DFT-r2SCAN predicts that Ti3VPd (Ima2) has a spontaneous magnetization of 0.013 T and a spin polarization of the density of states at the Fermi level of -4 %.

DFT-r2SCAN predicts that VFe₄Ge (C2/m, no. 12) has a spontaneous magnetization of 1.30 T and a spin polarization of the density of states at the Fermi level of -27 %.

DFT-r2SCAN predicts that CuIrF₆ (C2/c, no. 15) has a spontaneous magnetization of 0.24 T.

r2SCAN+U predicts that Tl₂CoMnCl₆ (P-1, no. 2) has a spontaneous magnetization of 0.096 T.